Simulation summary

(Ca, Hf)-codoped w-GaN with Ca on 8.33% and Hf on 8.33% of cation sites, (0001) film, equibiaxial strain +2%, one SQS realization, cell contents Ga40Ca4Hf4N48 | LDA (remark: the same calculation in HSE06 missed its lab check) | calculated band gap Eg (counting any defect levels): 1.6 eV
Hf0.5Zr0.5O2 (polar orthorhombic, No. 29) doped with Y and Ta on 3.12% and 3.12% of the cation sites respectively, 0 GPa, one Hf15Zr15YTaO64 quasirandom supercell, spatially uniform +P to −P switching, tetragonal pathway | HSE06 on r2SCAN+rVV10 geometries | calculated band gap Eg (at the transition state): 5.5 eV
P21/c monoclinic phase of Hf0.5Zr0.5O2 with Si dopants occupying 3.12% of cation sites, fully relaxed, single Zr16Hf15SiO64 SQS | HSE06 (remark: not checked against measurements) | calculated band gap Eg (counting any defect levels): 5.5 eV
1L-HfS2 on polar 1L-Ga2S3 (α-In2Se3 type), 1×1 HfS2 on the octahedral side of a 1×1 polar layer, the latter strained to match with its dipole pointing away from the interface | HSE06 on r2SCAN+rVV10 geometries (remark: not checked against measurements) | calculated band gap Eg: 2.0 eV
polar orthorhombic (Pca21) HfO2 with Ce on 12.5% of the cation sites, (111) film at -2% biaxial strain, one quasi-random Hf28Ce4O64 cell | r²SCAN (remark: not checked against measurements) | calculated band gap Eg (counting any defect levels): 2.3 eV
(Zn, Ta)-codoped w-GaN with Zn on 16.7% and Ta on 8.33% of cation sites, fully relaxed, single Ga36Zn8Ta4N48 SQS | HSE06 on r2SCAN+rVV10 geometries (remark: this method missed its lab check) | calculated band gap Eg (counting any defect levels): 2.6 eV
La-doped wurtzite Al0.67Sc0.33N with La on 16.7% of cation sites, film orientation (0001), +2% biaxial strain, single quasi-random Al24Sc16La8N48 supercell, lowest unconstrained path located for switching 48 formula units | HSE06 on r2SCAN+rVV10 geometries | calculated band gap Eg (at the transition state): 3.3 eV
Hf0.5Zr0.5O2:Y,P (9.38 and 9.38 cat%, respectively) in the monoclinic P21/c phase, fully relaxed, single Hf13Zr13Y3P3O64 SQS | HSE06 on r2SCAN+rVV10 geometries (remark: not checked against measurements; a more distorted form of the stress-free monoclinic phase is lower) | calculated band gap Eg (counting any defect levels): 5.3 eV
polar Pca2₁ phase of Hf0.5Zr0.5O2 with 6.25 cat.% Y and compensating vacancies on 1.56% of O sites, (111)-oriented film at -2% epitaxial strain, biaxial, one Hf15Zr15Y2O63 special quasirandom structure, uniform switching through the t-phase | HSE06 on r2SCAN+rVV10 geometries | calculated band gap Eg (at the transition state): 5.3 eV
Pca2_1 Hf0.5Zr0.5O2:(Y,Sc) with 3.12% Y and 3.12% Sc on the cation sublattice and 1.56% charge-compensating V_O on the O sublattice, fully relaxed, single Hf15Zr15YScO63 SQS | HSE06 on r2SCAN+rVV10 geometries (remark: not checked against measurements) | calculated band gap Eg (counting any defect levels): 5.0 eV
orthorhombic Pca2_1 HfO2 doped with Sn on 3.12% of the cation sites, with uncompensated vacancies on 1.56% of the O sites, fully relaxed, single Hf31SnO63 SQS | HSE06 on r2SCAN+rVV10 geometries (remark: not checked against measurements) | calculated band gap Eg (counting any defect levels): 3.9 eV
rutile TiO2 with 2 Al for Ti and 1 O vacancy in 16 formula units, lowest arrangement found, (110) film strained 50% of the way to the lattice of IrO2, space group Cm | DD-PBE0 on r2SCAN+rVV10 geometries (remark: not checked against measurements; the rutile cell can't hold a distortion that may lower it; for one orientation of the dopants) | calculated band gap Eg: 3.4 eV
HfO2 in the monoclinic P21/c structure with 6.25% O-site vacancies, uncompensated, Hf32O60 supercell, cell shape and volume relaxed to zero stress | HSE06 on r2SCAN+rVV10 geometries (remark: not checked against measurements) | calculated band gap Eg (counting any defect levels): 1.6 eV
Ga-doped wurtzite Al0.75Sc0.25N with Ga on 16.7% of cation sites, (0001) film, equibiaxial strain +1%, one SQS realization, cell contents Al28Sc12Ga8N48 | HSE06 on r2SCAN+rVV10 geometries (remark: this method missed its lab check) | calculated band gap Eg (counting any defect levels): 4.6 eV
rock-salt GaN co-doped with 8.33 at.% Mg and 8.33 at.% Zr (cation basis), fully relaxed, single Ga40Mg4Zr4N48 SQS | HSE06 on r2SCAN+rVV10 geometries (remark: this method missed its lab check) | calculated band gap Eg (counting any defect levels): 2.4 eV
tetragonal (P42/nmc) HfO2 with Al on 6.25% of the cation sites and compensating vacancies on 1.56% of the O sites, with the dopants filling adjacent cation planes in turn, normal to the polar phase's c axis, stress-free, Hf30Al2O63 cell | LDA (remark: not checked against measurements; the tetragonal cell is distorted, and is tetragonal only on average) | calculated band gap Eg (counting any defect levels): 4.2 eV
Y-doped tetragonal (P42/nmc) HfO2 with Y on 12.5% of cation sites and compensating vacancies on 3.12% of O sites, +2% biaxial strain relative to the polar phase's (111) plane, lowest-energy orientation for this phase, one Hf28Y4O62 SQS cell | HSE06 on r2SCAN+rVV10 geometries (remark: not checked against measurements; the tetragonal cell is distorted, and is tetragonal only on average) | calculated band gap Eg (counting any defect levels): 5.9 eV
AlN, layered hexagonal, buckling suppressed by constraint, cation-site dopants Ca (12.5%) and Si (12.5%), fully relaxed, single Al36Ca6Si6N48 SQS | GGA-PBEsol (remark: the same calculation in HSE06 missed its lab check) | calculated band gap Eg (counting any defect levels): 2.1 eV
In-doped wurtzite Al0.75Sc0.25N with In on 16.7% of cation sites, fully relaxed, single Al28Sc12In8N48 SQS | HSE06 on r2SCAN+rVV10 geometries (remark: this method missed its lab check) | calculated band gap Eg (counting any defect levels): 4.0 eV
polar orthorhombic Hf0.5Zr0.5O2 (space group Pca2₁), (111) film, equibiaxial strain -2%, one SQS realization, cell contents Hf16Zr16O64 | HSE06 on r2SCAN+rVV10 geometries (remark: not checked against measurements) | calculated band gap Eg: 5.7 eV
perovskite polymorph of LaScO3, (110) film, +2% biaxial epitaxial strain, Pnma | HSE06 on r2SCAN+rVV10 geometries (remark: not checked against measurements) | calculated band gap Eg: 5.9 eV
Y-substituted rutile TiO2 (8-f.u. supercell, 2 Y_Ti, 1 oxygen vacancy), zero-stress geometry, most favorable configuration found, SG Imm2 | DD-PBE0 on r2SCAN+rVV10 geometries (remark: not checked against measurements) | calculated band gap Eg: 4.3 eV
zincblende Al0.83Sc0.17N doped with O on 6.25% of anion sites and compensated by vacancies on 2.08% of cation sites, fully relaxed, single Al39Sc8N45O3 SQS | HSE06 on r2SCAN+rVV10 geometries (remark: this method missed its lab check) | calculated band gap Eg (counting any defect levels): 3.4 eV
antipolar HfO2 (orthorhombic, Pbca, No. 61) with cation-site occupancies of 3.12% La and 3.12% Gd and a compensating O-site vacancy fraction of 1.56%, fully relaxed, single Hf30LaGdO63 SQS | HSE06 on r2SCAN+rVV10 geometries (remark: not checked against measurements; 4f levels left out) | calculated band gap Eg (counting any defect levels): 5.2 eV
Dy-doped monoclinic Hf0.5Zr0.5O2 (P21/c) with Dy on 18.8% of cation sites and charge-compensating vacancies on 4.69% of O sites, fully relaxed, single Hf13Zr13Dy6O61 SQS | HSE06 on r2SCAN+rVV10 geometries (remark: not checked against measurements; 4f levels left out) | calculated band gap Eg (counting any defect levels): 5.2 eV
polar orthorhombic (Pca21) HfO2 with Ti on 9.38% of the cation sites, stress-free, one quasi-random Hf29Ti3O64 cell, lowest unconstrained path found for polarization reversal in 32 formula units | HSE06 on r2SCAN+rVV10 geometries (remark: the saddle is unconfirmed) | calculated band gap Eg (at the transition state): 5.2 eV
ferroelectric orthorhombic phase of HfO2 with 50% Zr on cation sites, the dopants filling neighbouring cation layers perpendicular to [010] one after another, Hf16Zr16O64 supercell, cell shape and volume relaxed to zero stress | HSE06 on r2SCAN+rVV10 geometries | calculated band gap Eg (counting any defect levels): 5.8 eV
Pca2_1 Hf0.5Zr0.5O2:(Gd,Sc) with 6.25% Gd and 6.25% Sc on the cation sublattice and 3.12% charge-compensating V_O on the O sublattice, zero stress, single Hf14Zr14Gd2Sc2O62 SQS cell, homogeneous polarization switching with polar and spacer layers interchanged | HSE06 on r2SCAN+rVV10 geometries (remark: the polar phase is strongly distorted; 4f levels left out) | calculated band gap Eg (at the transition state): 5.4 eV
perovskite (SrTiO3)_4 containing 1 Sr-site La and 1 O-site N, most favorable arrangement found, P1 symmetry, no external stress | HSE06 on r2SCAN+rVV10 geometries (remark: not checked against measurements) | calculated band gap Eg: 2.5 eV
Al-doped rutile TiO2 with 1 Al replacing Ti and 1 interstitial H per 8 formula units, most stable candidate in the search, 0% biaxially strained (001) layer with P1 symmetry | DD-PBE0 on r2SCAN+rVV10 geometries (remark: not checked against measurements) | calculated band gap Eg: 3.5 eV
polar orthorhombic (Pca21) Hf0.5Zr0.5O2 with Be on 3.12% of the cation sites and compensating vacancies on 1.56% of the O sites, stress-free, one quasi-random Zr16Hf15BeO63 cell | r²SCAN (remark: not checked against measurements) | calculated band gap Eg (counting any defect levels): 4.3 eV
Hf0.5Zr0.5O2:Gd,Ti (P21/c monoclinic), Gd on 6.25% and Ti on 3.12% of cation sites, compensating vacancies on 1.56% of O sites, fully relaxed, single Zr15Hf14Gd2TiO63 SQS | HSE06 on r2SCAN+rVV10 geometries (remark: not checked against measurements; 4f levels left out) | calculated band gap Eg (counting any defect levels): 4.3 eV